Computed values

BiMgO3 in R3 by perturbation theory (r2SCAN) -> high-frequency dielectric constant used as input to AMSET 5.1
Cu2MgSiSe4 in #121 by perturbation theory (r2SCAN) -> high-frequency dielectric constant used as input to AMSET 7.2
In3AlP4 in I-42m, temperature: 900, bands: hse06, carriers: electrons, doping: 19 by perturbation theory (r2SCAN) -> high-frequency dielectric constant used as input to AMSET 8.9
RbBiTe2 in #166 by perturbation theory (r2SCAN) -> high-frequency dielectric constant used as input to AMSET 10.0
Hg3BeTe4 in I-42m, temperature: 600, bands: hse06, carriers: holes, doping: 19 by perturbation theory (r2SCAN) -> high-frequency dielectric constant used as input to AMSET 11.6
Ag2MgSiSe4 in #82 by perturbation theory (r2SCAN) -> high-frequency dielectric constant used as input to AMSET 6.2
ZnInAsSe in R3m by perturbation theory (r2SCAN) -> high-frequency dielectric constant used as input to AMSET 9.0
Ba5Ce4ZrO15 in #12 by perturbation theory (r2SCAN) -> high-frequency dielectric constant used as input to AMSET 4.9
Rb4P2Se9 in #15 by perturbation theory (r2SCAN) -> high-frequency dielectric constant used as input to AMSET 4.6
Cu2ZnSiSe2S2 in #7, temperature: 600, bands: hse06, carriers: electrons, doping: 19 by perturbation theory (r2SCAN) -> high-frequency dielectric constant used as input to AMSET 7.3
Sb2S3 (antimony(III) sulfide) in #62 by perturbation theory (r2SCAN) -> high-frequency dielectric constant used as input to AMSET 11.2
SrCaSi in Pnma by perturbation theory (r2SCAN) -> high-frequency dielectric constant used as input to AMSET 12.2
Cu2CdGeTeS3 in #8 by perturbation theory (r2SCAN) -> high-frequency dielectric constant used as input to AMSET 9.5
LaWN3 in R3c by perturbation theory (r2SCAN) -> high-frequency dielectric constant used as input to AMSET 11.5
BaSiP2 in #122, temperature: 600, bands: hse06, carriers: holes, doping: 19 by perturbation theory (r2SCAN) -> high-frequency dielectric constant used as input to AMSET 9.0
ThPtSn in F-43m by perturbation theory (r2SCAN) -> high-frequency dielectric constant used as input to AMSET 21.9